DFT results

Zr2NiAl8 (P4/mmm) by r²SCAN -> real part ε_1 of the complex permittivity for 633 nm light 3.1, imaginary part of the dielectric function at 633 nm 17
tetragonal Ga5Mo2 (No. 127) by r²SCAN -> real part ε_1 of the complex permittivity for 633 nm light 0.02, imaginary part of the dielectric function at 633 nm 21
monoclinic Br2CoTh2 (No. 12) by r²SCAN+rVV10 -> real part ε_1 of the complex permittivity for 633 nm light 9.8, imaginary part of the dielectric function at 633 nm 5.0
La3IrAl3Ge2 (P-62m) by r²SCAN -> real part ε_1 of the complex permittivity for 633 nm light 11, imaginary part of the dielectric function at 633 nm 21
trigonal MgSc2 (No. 164) by r²SCAN -> real part ε_1 of the complex permittivity for 633 nm light -2.8, imaginary part of the dielectric function at 633 nm 17
Y4CuGa12 (Im-3m) by r²SCAN -> real part ε_1 of the complex permittivity for 633 nm light -16, imaginary part of the dielectric function at 633 nm 35
L21 AlMnPd2 by r²SCAN -> real part ε_1 of the complex permittivity for 633 nm light -5.5, imaginary part of the dielectric function at 633 nm 7.1
Ta3SiC (Cmcm) by r²SCAN -> real part ε_1 of the complex permittivity for 633 nm light 0.09, imaginary part of the dielectric function at 633 nm 21
Y3NiAl3Sn2 (P-62m) by r²SCAN -> real part ε_1 of the complex permittivity for 633 nm light 5.0, imaginary part of the dielectric function at 633 nm 20
tetragonal Au2GeZr (No. 123) by r²SCAN -> real part ε_1 of the complex permittivity for 633 nm light -0.13, imaginary part of the dielectric function at 633 nm 27
rhombohedral Ca4HgSn2 (No. 166) by r²SCAN -> real part ε_1 of the complex permittivity for 633 nm light 0.77, imaginary part of the dielectric function at 633 nm 26
rhombohedral Au2CaGa4Pt (No. 166) by r²SCAN -> real part ε_1 of the complex permittivity for 633 nm light -15, imaginary part of the dielectric function at 633 nm 27
FeCr2IrO8 (Cmmm) by r²SCAN+U -> real part ε_1 of the complex permittivity for 633 nm light 1.9, imaginary part of the dielectric function at 633 nm 4.7
Hf8Rh3Ag (P4/mmm) by r²SCAN -> real part ε_1 of the complex permittivity for 633 nm light 5.1, imaginary part of the dielectric function at 633 nm 20
monoclinic Bi6La2Sn (No. 12) by r²SCAN+rVV10 -> real part ε_1 of the complex permittivity for 633 nm light -7.9, imaginary part of the dielectric function at 633 nm 26
rhombohedral InMoZr6 (No. 148) by r²SCAN -> real part ε_1 of the complex permittivity for 633 nm light -3.2, imaginary part of the dielectric function at 633 nm 25
tetragonal MgPPd5 (No. 123) by r²SCAN -> real part ε_1 of the complex permittivity for 633 nm light -4.7, imaginary part of the dielectric function at 633 nm 26
tetragonal Ca2NSbSn (No. 123) by r²SCAN -> real part ε_1 of the complex permittivity for 633 nm light -0.05, imaginary part of the dielectric function at 633 nm 15
monoclinic Pd2Se3Zr (No. 11) by r²SCAN+rVV10 -> real part ε_1 of the complex permittivity for 633 nm light 6.6, imaginary part of the dielectric function at 633 nm 5.3
trigonal Cu2MgSi2Y (No. 164) by r²SCAN -> real part ε_1 of the complex permittivity for 633 nm light 3.1, imaginary part of the dielectric function at 633 nm 16
tetragonal Al4PdZn (No. 141) by r²SCAN -> real part ε_1 of the complex permittivity for 633 nm light 0.50, imaginary part of the dielectric function at 633 nm 9.1
La3Ni4In4 (Immm) by r²SCAN -> real part ε_1 of the complex permittivity for 633 nm light 1.6, imaginary part of the dielectric function at 633 nm 23
tetragonal RuTa4 (No. 87) by r²SCAN -> real part ε_1 of the complex permittivity for 633 nm light -2.9, imaginary part of the dielectric function at 633 nm 25
monoclinic Ag2Ba2Zn (No. 12) by r²SCAN -> real part ε_1 of the complex permittivity for 633 nm light -9.9, imaginary part of the dielectric function at 633 nm 11